Calculated properties

1. L12 Ni3Au: revPBE formation energy per atom 0.1 eV atom⁻¹
2. Hg4SnSe5 (I4/mmm): MS2 (remark: doubtful: it includes the strain energy of another functional's geometry) formation energy per atom -0.2 eV atom⁻¹
3. BaSrZr2O6 (Amm2): DFT (r2SCAN) (remark: doubtful: it includes the strain energy of another functional's geometry) formation energy per atom -3.6 eV atom⁻¹
4. TaNbO5 (P21/m): DFT (PBE) formation energy per atom -2.8 eV atom⁻¹
5. TaMo3C4 (Pm-3m): SevenNet-0 (machine-learned potential) formation energy per atom -0.1 eV atom⁻¹
6. Na3NbS4 (I-43m): revTPSS formation energy per atom -1.1 eV atom⁻¹
7. rutile SnO2 (P42/mnm): WC (remark: doubtful: it includes the strain energy of another functional's geometry) formation energy per atom -1.7 eV atom⁻¹ [measured: formation enthalpy -577.6 kJ/mol (298 K)]
8. HfSiC2 (P3m1): DFT (r2SCAN) (remark: doubtful: it includes the strain energy of another functional's geometry) formation energy per atom -0.2 eV atom⁻¹
9. Na6CSe (Pmmm): PET-OMAD-S (machine-learned potential) formation energy per atom 0.2 eV atom⁻¹
10. Ti4Cu5Ni (P4/mmm): DFT (PBEsol) formation energy per atom -0.1 eV atom⁻¹
11. Au4InGe (P-6m2): PET-MAD-S 1.6 (machine-learned potential) formation energy per atom 0.1 eV atom⁻¹
12. Hf6V7Ni (P6_3/mmc): DFT (PBE) formation energy per atom 0.1 eV atom⁻¹
13. HfRuN2 (P3m1): RPBE (remark: doubtful: the cells may differ in a second way, such as a distortion that only some of them made, so their differences needn't come from the stated change) formation energy per atom -0.2 eV atom⁻¹
14. AuInCl4 (C2/m): SevenNet-0 (machine-learned potential) (remark: doubtful: it includes the strain energy of another functional's geometry) formation energy per atom -0.7 eV atom⁻¹
15. Pb4HgSnS6 (P-3m1): SevenNet-l3i5 (machine-learned potential) formation energy per atom -0.4 eV atom⁻¹
16. InAgTi2O6 (I-42m): DFT (PBE) formation energy per atom -2.1 eV atom⁻¹
17. Nb3AsP2 (Cm), Cm site ordering, fraction of unlike pairs = 42%: DFT (PBE) (remark: doubtful: it includes the strain energy of another functional's geometry) formation energy per atom -0.9 eV atom⁻¹
18. LaAgO3 (R-3c), started as R-3c: DFT (r2SCAN) formation energy per atom -1.9 eV atom⁻¹
19. Ir2PtRuSi4 (Pm): DFT (PBEsol) (remark: doubtful: it includes the strain energy of another functional's geometry) formation energy per atom -0.7 eV atom⁻¹
20. SiS2 (P6_3/mmc): DFT-LDA formation energy per atom -0.3 eV atom⁻¹ [measured: SiS2 (Ibam): formation enthalpy -250.6 kJ/mol (298 K)]
21. NiGe (P6_3/mmc): DFT (PBE) formation energy per atom -0.2 eV atom⁻¹
22. Ga6Se5S (Cm): PET-OMat-S+D3(BJ) (machine-learned potential) formation energy per atom -0.6 eV atom⁻¹
23. In3AlGaN2Sb3 (Cm): DFT (r2SCAN) (remark: doubtful: it includes the strain energy of another functional's geometry) formation energy per atom -0.1 eV atom⁻¹
24. chalcopyrite AgInS2 (I-42d): PET-OMat-S (machine-learned potential) formation energy per atom -0.4 eV atom⁻¹